## potassium thallium aluminum telluride K3TlAl4Te8 [Cc, No. 9]
at 0 K, r2SCAN results
clamped n³r in the best direction: 75.8 pm/V
largest clamped n³r over the permittivity along the field: 8.24 pm/V